* Ag₂IrO₂(AsO₄) (space group P-1, no. 2): r²SCAN calculated band gap 0.65 eV
* Sr₃La₂Mn₂O₉ (space group I4mm, no. 107): r²SCAN density 5.83 g/cm3, energy relative to competing phases 39 meV/atom, cohesive energy 5.80 eV per atom, total density of states (TDOS) at E_F 0.07 per eV per atom